Simulation summary

Q: What does r²SCAN+rVV10 give for Ba2CoO3 [Immm]?
A: The volume is 17 Å³/atom.